Calculated properties

L10 NiFe (space group P4/mmm), +1.5% biaxial strain in the (110) plane, other dimensions held by LDA -> density of states within about 0.2 eV of the Fermi energy 0.612 states/eV per atom, mean Fermi speed 4.693 10⁵ m/s, spin polarisation near the Fermi level -44.85 %, largest on-site spin moment 2.703 Bohr magnetons, elastic strain energy 7.259 meV/atom, mean in-plane stress σ∥ (positive = tensile) 7.090 GPa; vs experiment: unstrained Fe0.5Ni0.5 (alloy, Fm-3m): ordered moment = 2.54 μB (single crystal, for Fe, 300 K, disordered, neutron scattering)
IrRh2Pt (space group I4/mmm) by PBEsol -> elastic Debye temperature θD 434.4 K
Ba2LaAgF8 (space group I4/mmm) by r2SCAN+D4 -> static dielectric constant κ 9.4
RbScTe2 (space group P63/mmc) by r2SCAN+D3(BJ) -> atomic volume 33.5 Å³ per atom